First-principles data

Within r²SCAN+SOC, BaLa2Hg4 in Immm (on the lattice of BaSr2Hg4) is found to have a density of states within about 0.2 eV of the Fermi level of 1.026 states/eV per atom.
VFe₂ in Fd3̄m, no. 227 was studied in LDA (VWN) (remark: doubtful), where its density of states within about 0.2 eV of the Fermi level equals 1.297 states/eV per atom, its spin polarisation near the Fermi level equals 8.64 % and its largest spin moment on one atom equals 0.746 μB.
BaNi₃ in R3̄m, no. 166 (+3% equibiaxial strain in (0001)) was studied in DFT-PBEsol, where its density of states within about 0.2 eV of the Fermi level equals 1.068 states/eV per atom, its mean Fermi velocity equals 2.435 10⁵ m/s, its energy relative to the unstrained cell equals 25.21 meV/atom and its mean in-plane stress, positive in tension equals 6.831 GPa.
Within DFT (r2SCAN), Mg6Rh2Pt in P-3m1 (-2% biaxial strain in the (0001) plane) is found to have a density of states within about 0.2 eV of the Fermi level of 0.254 states/eV per atom, an energy relative to the unstrained cell of 8.709 meV/atom and a mean in-plane stress, positive in tension of -4.360 GPa.
Ag₇Cu₃ in C2/m, no. 12 was studied in hybrid DFT (HSE06), where its density of states within about 0.2 eV of the Fermi level equals 0.233 states/eV per atom.
Within DFT (r2SCAN), RhCo₂Ni in Pmm2, no. 25 is found to have a density of states within about 0.2 eV of the Fermi level of 0.636 states/eV per atom, a mean Fermi velocity of 3.836 10⁵ m/s, a spin polarisation near the Fermi level of -48.64 % and a largest spin moment on one atom of 2.004 μB.
Within DFT (r2SCAN), Fe₂C (diiron carbide) in I4/mcm, no. 140 is found to have a density of states within about 0.2 eV of the Fermi level of 0.694 states/eV per atom, a spin polarisation near the Fermi level of -7.78 % and a largest spin moment on one atom of 2.453 μB.
BaLa2Ir in R-3m was studied in DFT-PBEsol, where its density of states within about 0.2 eV of the Fermi level equals 0.914 states/eV per atom.
Within DFT (LDA), Ta₅Ag₃ in C2/m, no. 12 (keeping the Mo₅Ag₃ lattice) is found to have a density of states within about 0.2 eV of the Fermi level of 0.774 states/eV per atom.
Within WC, CdRuNi2C in P4/mmm (+4.5% uniaxial strain along [100]) is found to have a density of states within about 0.2 eV of the Fermi level of 0.489 states/eV per atom.
Mo in Im-3m (+2.4% uniaxial strain along [001], other dimensions held) was studied in r²SCAN+rVV10, where its density of states within about 0.2 eV of the Fermi level equals 0.575 states/eV per atom, its mean Fermi velocity equals 8.194 10⁵ m/s and its uniaxial stress, positive in tension equals 11.22 GPa.
Within DFT (LDA), Ta4FeCu3 in P4/mmm is found to have a density of states within about 0.2 eV of the Fermi level of 1.046 states/eV per atom.
inverse Heusler Fe₂CoGe (uniaxially strained by +2% along [001], zero transverse strain) was studied in rMS-RPBEl, where its density of states within about 0.2 eV of the Fermi level equals 0.473 states/eV per atom, its mean Fermi velocity equals 3.801 10⁵ m/s, its spin polarisation near the Fermi level equals 23.71 % and its largest spin moment on one atom equals 2.716 μB.
Within DFT (LDA), TiRhPdGa in F4̄3m, no. 216 is found to have a density of states within about 0.2 eV of the Fermi level of 0.869 states/eV per atom and a mean Fermi velocity of 2.662 10⁵ m/s.
CoTa in Pm3̄m, no. 221 was studied in MS1 (remark: not the ground state), where its density of states within about 0.2 eV of the Fermi level equals 0.359 states/eV per atom, its mean Fermi velocity equals 4.885 10⁵ m/s, its spin polarisation near the Fermi level equals 27.00 % and its largest spin moment on one atom equals 1.626 μB.
white tin (tin) (under +6.75% shear between [110] and [001]) was studied in mTASK, where its density of states within about 0.2 eV of the Fermi level equals 0.409 states/eV per atom and its mean Fermi velocity equals 14.29 10⁵ m/s.
Ag₇Mg in Fmmm, no. 69 was studied in r²SCAN+SOC, where its density of states within about 0.2 eV of the Fermi level equals 0.266 states/eV per atom.
Within DFT (r2SCAN), RuPt₂Ni₂Ga₅ in P4mm, no. 99 is found to have a density of states within about 0.2 eV of the Fermi level of 0.387 states/eV per atom.
CuAl in Cmcm, no. 63 was studied in DFT-PBEsol, where its density of states within about 0.2 eV of the Fermi level equals 0.257 states/eV per atom and its mean Fermi velocity equals 10.57 10⁵ m/s.
LaY3Ag2 in P4/mmm (+3.6% uniaxial strain along [110]) was studied in DFT (r2SCAN), where its density of states within about 0.2 eV of the Fermi level equals 1.048 states/eV per atom, its energy relative to the unstrained cell equals 6.519 meV/atom and its uniaxial stress, positive in tension equals 2.050 GPa.
WC in P4/nmm (+0.75% biaxial strain in the (100) plane) was studied in DFT-PBEsol, where its density of states within about 0.2 eV of the Fermi level equals 0.463 states/eV per atom, its mean Fermi velocity equals 7.342 10⁵ m/s, its energy relative to the unstrained cell equals 1.946 meV/atom and its mean in-plane stress, positive in tension equals 4.153 GPa.
Within MS2, CrCu₂ in I4/mmm, no. 139 (remark: not the ground state; doubtful) is found to have a density of states within about 0.2 eV of the Fermi level of 0.826 states/eV per atom and a mean Fermi velocity of 3.459 10⁵ m/s.
Within AM05, ZrV₂N in P4/nmm, no. 129 is found to have a density of states within about 0.2 eV of the Fermi level of 0.799 states/eV per atom.
Within DFT (r2SCAN), AuAg in P2₁/m, no. 11 is found to have a density of states within about 0.2 eV of the Fermi level of 0.242 states/eV per atom.
As measured, unstrained FeS (NiAs type, P63/mmc) has an ordered moment of 4 μB (for Fe). Within DFT-PBEsol, FeS in P63/mmc (on the lattice of VS) is found to have a density of states within about 0.2 eV of the Fermi level of 1.083 states/eV per atom, a mean Fermi velocity of 2.486 10⁵ m/s, a spin polarisation near the Fermi level of -42.34 % and a largest spin moment on one atom of 1.981 μB.
Within DFT (r2SCAN), BaNiPdP₄ in I4̄m2, no. 119 is found to have a density of states within about 0.2 eV of the Fermi level of 0.359 states/eV per atom.
ordered GaAs₀.₈Sb₀.₂ in R3̄m, no. 166 was studied in DFT (r2SCAN) (remark: doubtful), where its density of states within about 0.2 eV of the Fermi level equals 0.486 states/eV per atom.
PbCdSSe in P2/m, no. 10 was studied in hybrid DFT (HSE06), where its density of states within about 0.2 eV of the Fermi level equals 0.078 states/eV per atom.
Within DFT (LDA), Co₃PtAl₄ in Pmmm, no. 47 is found to have a density of states within about 0.2 eV of the Fermi level of 0.453 states/eV per atom.
Within DFT (LDA), Cu₂Ge₃ in P6₃/mmc, no. 194 is found to have a density of states within about 0.2 eV of the Fermi level of 0.389 states/eV per atom.
A15 V₃Pd in Pm3̄n, no. 223 (uniaxial strain ∥ [111]: +0.5%) was studied in DFT-PBEsol, where its density of states within about 0.2 eV of the Fermi level equals 1.609 states/eV per atom, its energy relative to the unstrained cell equals 0.184 meV/atom and its uniaxial stress, positive in tension equals 0.897 GPa.
Within DFT-PBEsol, Hg4CdS3Se2 in R3m (on the lattice of Pb4CdS3Se2) is found to have a density of states within about 0.2 eV of the Fermi level of 0.046 states/eV per atom.